At the DFT-PBEsol level, NiV₂O₆ (C2/m) shows a largest spin moment on one atom of 1.461 μB.
At the DFT-PBEsol level, NaBaLaI₆ (P3) shows a formation energy of -1.77 eV/atom.
At the vdW-DF3-opt2 level, Au₃InSb₂ (I4/mmm) (+3.6% shear strain between [100] and [001]) shows a theoretical band gap of 0.00 eV.
According to MACE-MPA-0 (machine-learned potential), Ba₃GeO (Imma) has a volume of 31.8 Å³/atom.